First-principles data

1. a-InGaZnO$_4$ at a low density of 4.75 g/cm³, O atom (bonded to 2 In and 2 Ga; to 2 In and 1 Ga without the defect; 2.79 Å from the defect) at interstitial H (charge -1; as H on metal; nearest metals Ga at 1.6 Å, In at 2.2 Å, Zn at 3.5 Å, Zn at 3.8 Å and In at 4.0 Å): LAK on r²SCAN geometries (remark: such values missed their lab check; a learned potential made the glass; usually not the lowest form at this charge; the sign means little, as η is near 1) ¹⁷O quadrupole coupling C_Q (eQV_zz/h) 2.61 MHz